First-principles data

ScS, (001) film, about 8 Å thick, with Sn for the outermost Sc
functional: GGA-PBE
WF: 3.50 eV

WGeSi (1 1 0) in I4mm, 11.6 Å thin film
functional: GGA-PBEsol
WF: 4.44 eV